DFT results

- monoclinic ZrO2, tantalum dopant on a zirconium site (Ta_{Zr}), charge 0, spin 1/2, about C1 symmetry, nucleus: O with 1 Ta at 2.05 Å and 2 Zr at 2.05 to 2.17 Å, 2.05 Å from the atom with the most spin: DD-PBE0 on HSE06 geometries isotropic ¹⁷O hyperfine coupling a 3.52 MHz, axial ¹⁷O hyperfine coupling b (A∥ = a + 2b) -2.47 MHz, quadrupole coupling eQVzz/h of ¹⁷O -1.34 MHz, net spin on the atom (in its Voronoi cell) 0.029 electrons
- MgO (Fm-3m), boron-scandium pair (B_{Mg}–Sc_{Mg}), charge +1, spin 1/2, about Cs symmetry, nucleus: O with 1 B at 1.54 Å and 5 Mg at 2.10 to 2.38 Å, 1.54 Å from the atom with the most spin: r2SCAN on HSE06 geometries (remark: in a test radical the isotropic part was over 25% off the all-electron value) isotropic ¹⁷O hyperfine coupling a -72.3 MHz, axial ¹⁷O hyperfine coupling b (A∥ = a + 2b) -6.58 MHz
- monoclinic HfO2, osmium dopant on a hafnium site (Os_{Hf}), charge -3, spin 1/2, about C1 symmetry, nucleus: O with 2 Hf at 2.02 to 2.13 Å and 1 Os at 2.09 Å, 2.09 Å from the atom with the most spin: DD-PBE0 on HSE06 geometries (remark: this charge is never the stable one) isotropic ¹⁷O hyperfine coupling a 2.24 MHz, axial ¹⁷O hyperfine coupling b (A∥ = a + 2b) -1.17 MHz, quadrupole coupling eQVzz/h of ¹⁷O -2.56 MHz, net spin on the atom (in its Voronoi cell) 0.011 electrons
- alpha-Al2O3 (R-3c), C on Al's site next to La on Al's site, charge +2, spin 1/2, about C1 symmetry, nucleus: O with 3 Al at 1.79 to 1.98 Å, 2.08 Å from the atom with the most spin: PBEsol on HSE06 geometries isotropic ¹⁷O hyperfine coupling a -62.0 MHz, axial ¹⁷O hyperfine coupling b (A∥ = a + 2b) -51.6 MHz, net spin on the atom (in its Voronoi cell) 0.322 electrons
- beta-Ga2O3, beryllium-sulfur pair (Be_{Ga}–S_{O}), charge 0, spin 1/2, on the Ga site with 4 O at a mean 1.84 Å and the O site with 3 Ga at a mean 1.91 Å, about Cs symmetry, nucleus: O with 3 Ga at 1.84 to 1.93 Å, 3.07 Å from the atom with the most spin, mean of 2 alike: HSE06 (remark: this charge is never the stable one) isotropic ¹⁷O hyperfine coupling a -6.31 MHz, axial ¹⁷O hyperfine coupling b (A∥ = a + 2b) -3.08 MHz, quadrupole coupling eQVzz/h of ¹⁷O 6.74 MHz, field-gradient asymmetry η 0.06, net spin on the atom (in its Voronoi cell) 0.018 electrons, net s spin on the atom (in its PAW sphere) 0.001 electrons
- alpha-quartz SiO2 (P3221), aluminum-potassium pair (Al_{Si}–K_{i}), charge +1, spin 1/2, about C1 symmetry, nucleus: O with 2 Si at 1.61 to 1.63 Å, 4.84 Å from the atom with the most spin: DD-PBE0 on HSE06 geometries (remark: HSE06, which gave the structure, may spread the hole too far) isotropic ¹⁷O hyperfine coupling a -5.13 MHz, axial ¹⁷O hyperfine coupling b (A∥ = a + 2b) -1.58 MHz, quadrupole coupling eQVzz/h of ¹⁷O -5.54 MHz, net spin on the atom (in its Voronoi cell) 0.008 electrons
- tetragonal SrTiO3, aluminum-hydrogen pair (Al_{Ti}–H_{i}), charge +1, spin 1/2, about C1 symmetry, nucleus: O with 2 Ti at 1.93 to 2.00 Å and 2 Sr at 2.65 to 2.66 Å, 2.8 Å from the atom with the most spin: r2SCAN on HSE06 geometries (remark: some of the distortion may be the host's own; in a test radical the isotropic part was over 25% off the all-electron value) isotropic ¹⁷O hyperfine coupling a -9.57 MHz, axial ¹⁷O hyperfine coupling b (A∥ = a + 2b) -7.74 MHz
- C-type Y2O3, calcium-germanium pair (Ca_{Y}–Ge_{Y}), charge +1, spin 1/2, on the Y site with 6 O at a mean 2.28 Å and the Y site with 6 O at a mean 2.28 Å, about C1 symmetry, nucleus: O with 2 Y at 2.23 to 2.29 Å and 1 Ca at 2.38 Å, with the most spin: PBEsol on HSE06 geometries isotropic ¹⁷O hyperfine coupling a -22.2 MHz, axial ¹⁷O hyperfine coupling b (A∥ = a + 2b) -92.5 MHz, quadrupole coupling eQVzz/h of ¹⁷O -10.9 MHz, net spin on the atom (in its Voronoi cell) 0.639 electrons
- hexagonal La2O3 (P-3m1), iron dopant on a lanthanum site (Fe_{La}), charge +3, spin 2, about C1 symmetry, nucleus: O with 5 La at 2.61 to 2.81 Å and 4 O at 2.87 to 2.95 Å, 3.43 Å from the atom with the most spin: PBEsol on HSE06 geometries (remark: this charge is never the stable one; a lower, rearranged state exists; not a gapped ground state in this method) isotropic ¹⁷O hyperfine coupling a -5.46 MHz, axial ¹⁷O hyperfine coupling b (A∥ = a + 2b) -21.5 MHz, quadrupole coupling eQVzz/h of ¹⁷O -9.79 MHz, net spin on the atom (in its Voronoi cell) 0.622 electrons
- HfSiO4 (I41/amd), lanthanum-lanthanum pair (La_{Hf}–La_{Hf}), charge -1, spin 1/2, about C2h symmetry, nucleus: O with 1 Si at 1.62 Å and 2 Hf at 2.06 to 2.33 Å, 6.27 Å from the atom with the most spin, mean of 2 alike: r2SCAN on HSE06 geometries (remark: in a test radical the isotropic part was over 25% off the all-electron value) isotropic ¹⁷O hyperfine coupling a -4.46 MHz, axial ¹⁷O hyperfine coupling b (A∥ = a + 2b) -4.58 MHz
- rutile TiO2 (P42/mnm), magnesium-magnesium pair (Mg_{Ti}–Mg_{Ti}), charge -1, spin 1/2, about C1 symmetry, nucleus: O with 3 Ti at 1.91 to 2.05 Å, 2.94 Å from the atom with the most spin: r2SCAN on HSE06 geometries (remark: this charge is never the stable one; in a test radical the isotropic part was over 25% off the all-electron value) isotropic ¹⁷O hyperfine coupling a -5.96 MHz, axial ¹⁷O hyperfine coupling b (A∥ = a + 2b) -6.31 MHz
- bixbyite In2O3 (Ia-3), Ga on In's site next to Mo on In's site, charge +1, spin 1, on the In site with 6 O at a mean 2.18 Å and the In site with 6 O at a mean 2.19 Å, about C1 symmetry, nucleus: O with 1 Mo at 2.00 Å, 1 Ga at 2.24 Å and 2 In at 2.24 to 2.27 Å, 2.0 Å from the atom with the most spin: PBEsol on HSE06 geometries (remark: not a gapped ground state in this method) isotropic ¹⁷O hyperfine coupling a -1.43 MHz, axial ¹⁷O hyperfine coupling b (A∥ = a + 2b) -2.47 MHz, net spin on the atom (in its Voronoi cell) 0.037 electrons